Computed values

YRuGa₅ (space group #123), silver replacing ruthenium, 1/4 substitution by r2SCAN => substitution energy 1.60 eV
Cd3SeTe2 (space group Cm), Bi substituting for Te (site 3 of 4), 1 in 12 by PBEsol (remark: doubtful) => substitution energy 1.88 eV
IrSn (space group #164), platinum replacing iridium, 1/18 substitution by HSE06 (remark: doubtful: it includes the strain energy of another functional's geometry) => substitution energy -0.95 eV
Hf₂Ge (space group #140), magnesium replacing hafnium, 1/16 substitution by vdW-DF3-opt2 (remark: doubtful: it includes the strain energy of another functional's geometry) => substitution energy 1.73 eV
SrAgCuSi₂ (space group #119), zinc replacing silver, 1/5 substitution by r2SCAN+SOC (remark: doubtful: it includes the strain energy of another functional's geometry) => substitution energy -0.34 eV
SnPSe₃ (space group #7), silicon replacing phosphorus (site 1 of 2), 1/8 substitution by HSE06 (remark: doubtful: this method may have relaxed the cell to another structure than the given one) => substitution energy -0.03 eV
Li2In2STe3 (space group C2), Bi substituting for Te (site 1 of 2), 1 in 12 by r2SCAN+D3(BJ)-ATM (remark: doubtful: it includes the strain energy of another functional's geometry) => substitution energy 1.72 eV
SrAgO₂ (space group #12), platinum replacing silver (10-fold site), 1/6 substitution by optB88-vdW (remark: doubtful: it includes the strain energy of another functional's geometry) => substitution energy -0.70 eV
anticotunnite Mg₂Si, calcium replacing magnesium (13-fold site), 1/32 substitution by r2SCAN+SOC (remark: doubtful: it includes the strain energy of another functional's geometry) => substitution energy -1.08 eV
Mg₃BN₃ (space group #123), antimony replacing boron, 1/8 substitution by PET-OMat-S (machine-learned potential) => substitution energy 5.81 eV
delta-AuSn, scandium replacing gold, 1/16 substitution by PET-MAD-S 1.6 (machine-learned potential) => substitution energy -0.64 eV
Ga5PAs3Sb (space group Cm), Sn substituting for Sb, 1 in 5 by PET-OMat-S (machine-learned potential) => substitution energy 0.65 eV
Cu₃AsS₂Se₂ (space group #42), tungsten replacing arsenic, 1/4 substitution by SOGGA (remark: doubtful: it includes the strain energy of another functional's geometry) => substitution energy -0.14 eV
wurtzite GaP (space group #186), chlorine replacing phosphorus, 1/18 substitution by PET-OMat-S (machine-learned potential) => substitution energy 0.80 eV
La8Ge5Bi (space group I-4), Sn substituting for Ge (site 1 of 2), 1 in 10 by PBEsol => substitution energy 0.19 eV
CaYSe₂ (space group #123), sodium replacing calcium, 1/8 substitution by PET-MAD-S 1.6 (machine-learned potential) => substitution energy 0.50 eV
HfZr₂TiSe₈ (space group #156), phosphorus replacing selenium (site 7 of 8), 1/32 substitution by PET-MAD-S 1.6+D3(BJ) (machine-learned potential) => substitution energy 1.96 eV
Nb₂CuCS₂ (space group #156), tin replacing niobium (3-fold site), 1/8 substitution by SevenNet-l3i5 (machine-learned potential) => substitution energy 3.86 eV
YAlGe (space group #139), lanthanum replacing yttrium, 1/10 substitution by PET-OMAD-S (machine-learned potential) => substitution energy 0.32 eV
CaZn₂TeO₆ (space group #146), fluorine replacing oxygen (site 1 of 2), 1/24 substitution by PBEsol => substitution energy -0.40 eV
Ca₂PdCuP₂ (space group #187), zirconium replacing calcium, 1/18 substitution by PBEsol (remark: doubtful) => substitution energy -0.06 eV
Ni₂AgSn₄ (space group #166), copper replacing nickel, 1/8 substitution by r2SCAN => substitution energy 0.67 eV
Pd₂Ge (space group #157), tin replacing palladium (11-fold site), 1/18 substitution by rev-vdW-DF2 (remark: doubtful: it includes the strain energy of another functional's geometry) => substitution energy 1.61 eV
TiMo₃S₇Se (space group #6), tellurium replacing sulfur (site 6 of 7), 1/28 substitution by vdW-DF2 (remark: doubtful: it includes the strain energy of another functional's geometry) => substitution energy 1.53 eV